B2 YAu, at the r2SCAN equilibrium geometry; LAK; ρ₀ × λ, isotropic constant electron mean free path 12.0 ×10⁻¹⁶ Ω m²
gaseous NEt3, name: triethylamine; CCSD(T)//ωB97X-D3(BJ); vertical IE 8.05 eV; adiabatic ionisation energy 7.41 eV